Simulation summary

At the r²SCAN level, AgCuSiSSe2 (#4) shows a strong-absorption onset (α = 10 μm⁻¹) of 2.040 eV, a R at 589 nm of 32.17 %, a n(589 nm) of 3.508, an optical constant k at λ = 589 nm of 0.605, a n(193 nm) of 2.119 and an optical constant k at λ = 193 nm of 1.578.

At the DSH level, alpha-PbO2-type SnO2 (Pbcn) (-3% biaxial strain in the (100) plane) shows a strong-absorption onset (α = 10 μm⁻¹) of 5.831 eV, a R at 589 nm of 9.042 %, a n(589 nm) of 1.860, an optical constant k at λ = 589 nm of 0.000, a n(193 nm) of 2.119 and an optical constant k at λ = 193 nm of 0.243. In experiments on unstrained SnO2 (rutile, P42/mnm), the refractive index is 2.006.